LiPdGa₂ intermetallic (Fm3̄m) / r2SCAN, for the best-conducting or the mean polarisation (remark: above a zero of ε1 at 2.07 eV that is too damped to count) / lowest plasmon energy (best-conducting or mean polarization) 13.66 eV
Ca4Ga2N3H (P4mm) / r2SCAN+rVV10, for the best-conducting or the mean polarisation / lowest plasmon energy (best-conducting or mean polarization) 11.78 eV
Mg₂PtGa intermetallic (P6₃/mmc) / r2SCAN, for the best-conducting or the mean polarisation / lowest plasmon energy (best-conducting or mean polarization) 14.72 eV
SrTl₂ intermetallic (P6₃/mmc) / r2SCAN, for the best-conducting or the mean polarisation (remark: above a zero of ε1 at 0.38 eV that is too damped to count) / lowest plasmon energy (best-conducting or mean polarization) 9.82 eV
BaCaPd intermetallic (I4mm), wavelength: 532, thickness: 10 / PBEsol, for the best-conducting or the mean polarisation / lowest plasmon energy (best-conducting or mean polarization) 8.74 eV
Li₂HgAl intermetallic (P4/mmm) / r2SCAN, for the best-conducting or the mean polarisation / lowest plasmon energy (best-conducting or mean polarization) 10.69 eV
WRePt₂ intermetallic (P4/mmm), wavelength: 633, thickness: 10 / PBE, for the best-conducting or the mean polarisation / lowest plasmon energy (best-conducting or mean polarization) 13.73 eV
Na₁₁Ni₄Ga₂Al intermetallic (P4̄m2), wavelength: 555, thickness: 10 / r2SCAN+rVV10, for the best-conducting or the mean polarisation / lowest plasmon energy (best-conducting or mean polarization) 8.32 eV